Computed values

Calculations on CuAu-I ordered Ga0.5In0.5As (-1% isotropic strain within the (001) plane) with r2SCAN yield a computed minimum direct energy gap of 0.324 eV. Experimentally, unstrained Ga0.5In0.5As (alloy, F-43m) has a band gap of 0.75 eV.
With PBE, we obtain for HfZrN2 (P4/mmm) (-0.8% biaxial strain in the (001) plane) a density of states within about 0.2 eV of the Fermi energy of 0.313 states/eV per atom, an average v_F of 10.00 10⁵ m/s, an E_strain of 2.824 meV per atom and an average in-plane stress (tensile positive) of -4.904 GPa.
With rev-vdW-DF2, we obtain for GeBiSbTe4 (R3m) (-1% biaxial strain in the (0001) plane) a (0001) out-of-plane strain of 1.085 %.
Calculations on B3 BeS (-3% axial strain along [001] at fixed cross-section) with r2SCAN (remark: without LO-TO splitting) yield a top zone-centre optical mode of 590 cm^-1.
Calculations on Zr3W3Zn4 (Amm2) with PET-OMAD-S (machine-learned potential) yield a V/N of 16 A^3/atom.
Calculations on MgCdZnO3 (P3m1) (+2% isotropic strain within the (11-20) plane) with SevenNet-0 (machine-learned potential) yield a V/N of 11 A^3/atom.
With PBE, we obtain for MnGa2PbO6 (P-6m2) a density of states within about 0.2 eV of the Fermi energy of 0.138 states/eV per atom, a spin polarisation near the Fermi level of 10.14 % and a max. atomic spin moment m_s of 3.119 Bohr magnetons.
Calculations on MnCo2NiAl4 (Pmmm) (P4/mmm-ordered) with PBE (remark: doubtful: it includes the strain energy of another functional's geometry) yield a total energy with respect to the Pmmm-ordered phase of 9.368 meV per atom.
With MS2, we obtain for InHgO (P4/mmm) a density of states within about 0.2 eV of the Fermi energy of 0.385 states/eV per atom.
Calculations on ordered Ta0.5Nb0.5V2 (F-43m) with SevenNet-0 (machine-learned potential) yield an incompressibility of 208 GPa.
Calculations on Ag2PbAsI (P3m1) with rev-vdW-DF2 yield a computed minimum direct energy gap of 0.596 eV.
Calculations on ordered Si0.5Ge0.5 (Pmna) ([100]–[010] shear strain: +3%) with Tersoff (force field) yield a min. optical phonon freq. at Γ (imag. as negative) of 118.2 cm^-1.
Calculations on AlB5N6 (P-62m) (-3% uniaxial strain along [1-100]) with LDA yield a computed band-gap energy of 3.6 eV.
With PBEsol, we obtain for CoSnO3 (R-3) (remark: not the ground state) a theoretical density of 6.678 g cm⁻³, an average nearest-neighbor distance of 2.030 Å, a lattice parameter a of 5.291 Å, a lattice parameter c of 13.89 Å and an average distance from the Co site to its 6 nearest neighbors of 2.103 Å.
Calculations on ordered Ta0.5Nb0.5P (Imm2) with WC yield a V/N of 16 A^3/atom.
Calculations on MoCo2Al (Fm-3m) with PBEsol yield a net spin moment of 0.6 μB per atom.